Sr-Au-Cu compound Sr2AuCu [Fm-3m, cubic] by SevenNet-l3i5 (machine-learned potential) -> longitudinal sound velocity v_l (polycrystalline) 2.753 km s⁻¹, transverse elastic wave velocity in the polycrystal 1.404 km s⁻¹, Debye temperature from elastic constants 153.9 K
BaPtTe (barium platinum telluride) [P63/mmc, hexagonal] by LDA (remark: doubtful: it includes the strain energy of another functional's geometry) -> formation enthalpy -1.11 eV/atom
Ti-Cu-Zn-Sn compound TiCuZnSn [Pmmm, orthorhombic] by PET-OMAD-S (machine-learned potential) -> atomic volume 15.5 Å³/atom
Zn-Rh compound Zn7Rh2 [P-31m, trigonal] by r²SCAN -> mass per unit volume 8.823 g/cm³, average nearest-neighbor distance ⟨d_NN⟩ 2.642 Å, a 4.714 Å, lattice parameter c 6.489 Å, average of the 12 shortest interatomic distances from the Zn site 2.703 Å
AlB4N5 [I-4] by PBEsol+D3(BJ) -> m_h* (harmonic average over directions) 0.591 m0
RbMoSeO6 [P312, trigonal] by GGA-PBEsol -> electronic density of states near the Fermi level (within about 0.2 eV) 0.196 states/eV per atom
Pd-Ni-Ag-In compound PdNiAgIn2 [P3m1, trigonal], pressure: 8 GPa by GGA-PBEsol -> electronic density of states near the Fermi level (within about 0.2 eV) 0.507 states/eV per atom, free-carrier plasma energy averaged over all directions 6.428 eV, bare in-plane plasma frequency ω_p,ab 6.837 eV, Drude plasma energy ħω_p along the c axis 5.519 eV, bulk resistivity × MFP, directional mean 9.146 10⁻¹⁶ Ω m², ρλ perpendicular to the c-axis 8.471 10⁻¹⁶ Ω m²
Sc3Rh2In3 [P-62m] by HSE12s -> computed energy gap 0.00 eV
La-Au-Zn-Ga compound LaAu2ZnGa [I-4m2, tetragonal] by HSE12s -> electronic density of states near the Fermi level (within about 0.2 eV) 0.558 states/eV per atom
Li5NBr2 [Immm, orthorhombic], [010], [100] shear strain component = +3.38% by HSE (remark: without LO-TO splitting) -> highest phonon wavenumber at q = 0 (without LO–TO splitting) 657 cm⁻¹
LaZn2AlGe (lanthanum zinc aluminum germanide) [Imm2, orthorhombic] by r²SCAN -> formation enthalpy -0.52 eV/atom
solid hydrogen peroxide (HO) [P41212, tetragonal], pressure: 8 GPa by HSE06+D3 -> lowest Γ-point phonon frequency excluding acoustic modes (imaginary reported as negative) 127.9 cm⁻¹
Zn-Pt-In compound ZnPt2In [Cmcm, orthorhombic] by r2SCAN+D3(BJ)+SOC -> computed energy gap 0.00 eV
In4PAsSb2 [P3m1, trigonal] by r²SCAN (remark: without LO-TO splitting) -> highest phonon wavenumber at q = 0 (without LO–TO splitting) 302 cm⁻¹
Sr-Mn-Bi compound SrMn2Bi2 [I4/mmm, tetragonal], pressure: 0.5 GPa by optB86b-vdW -> net magnetization 0.00 μB per atom
PbSiGe2 [C2/m] by r2SCAN+rVV10 -> electronic density of states near the Fermi level (within about 0.2 eV) 0.057 states/eV per atom